DFT results

crystal & space group & case & theory & result \\
\hline
tetragonal CeZn2Al2 & I4/mmm & Cd_Zn, site fraction 1/10 & PBEsol & DOS within ~0.4 eV of E_F 2.058 states/eV per atom; DOS spin polarization near E_F 51.95 %; total spin moment m_s of the cell 3.404 μ_B; maximum spin magnetic moment on a single atom 0.625 μ_B \\
MgCoZn11 & P-1 & - & PBEsol & DOS within ~0.4 eV of E_F 0.347 states/eV per atom \\
rhombohedral Ta4Nb3C7 & R-3m & Ge_C (site 2 of 4), 14.3% Ge-doped & HSE06 & DOS within ~0.4 eV of E_F 0.339 states/eV per atom \\
Ti5Sn3 & P63/mcm & - & HSE06 & DOS within ~0.4 eV of E_F 0.506 states/eV per atom \\
ScTaFe4 & F-43m & neutral C interstitial, 24-atom cell & r2SCAN+rVV10 & DOS within ~0.4 eV of E_F 0.562 states/eV per atom; DOS spin polarization near E_F -7.01 %; total spin moment m_s of the cell 28.47 μ_B; maximum spin magnetic moment on a single atom 2.548 μ_B \\
orthorhombic La5Ru2Au & Fmmm & V_Au^{0}, supercell of 32 atoms & HSE03 & DOS within ~0.4 eV of E_F 0.795 states/eV per atom \\
tetragonal Co2AgZn9 & P4/mmm & - & r2SCAN+rVV10 & DOS within ~0.4 eV of E_F 0.411 states/eV per atom \\
tetragonal YPt2Cu2 & I4/mmm & Pt_Cu^{0}, supercell of 25 atoms & HSE06 & DOS within ~0.4 eV of E_F 0.222 states/eV per atom \\
tetragonal TiCoAl5 & P4/mmm & - & PBEsol & DOS within ~0.4 eV of E_F 0.426 states/eV per atom \\
hexagonal niobium(IV) selenide & P63/mmc & As_Nb (site 1 of 2), site fraction 1/12 & r2SCAN+D3(BJ) & DOS within ~0.4 eV of E_F 0.594 states/eV per atom \\
cubic MgIrAgIn & F-43m & Cu_Ag, site fraction 1/8 & r2SCAN & DOS within ~0.4 eV of E_F 0.369 states/eV per atom \\
Ni3Ti-type TiPd3 & - & Au_Pd (site 1 of 2), 2.78% Au-doped & r2SCAN & DOS within ~0.4 eV of E_F 0.513 states/eV per atom \\
cubic CrAl7 & Fm-3m & Al_Cr^{0}, supercell of 32 atoms & PBEsol & DOS within ~0.4 eV of E_F 0.480 states/eV per atom; DOS spin polarization near E_F -3.83 %; total spin moment m_s of the cell 8.747 μ_B; maximum spin magnetic moment on a single atom 2.639 μ_B \\
tetragonal YNb2Pd9 & P4/mmm & Nb_Pd^{0} (site 3 of 4), supercell of 24 atoms & PBEsol & DOS within ~0.4 eV of E_F 0.509 states/eV per atom \\
rhombohedral MgAg3Ga3 & R-3 & V_Ag^{0}, supercell of 28 atoms & HSE06 & DOS within ~0.4 eV of E_F 0.230 states/eV per atom \\
trigonal IrGe4 & P3121 & Lu_Ir, site fraction 1/6 & TM & DOS within ~0.4 eV of E_F 0.302 states/eV per atom \\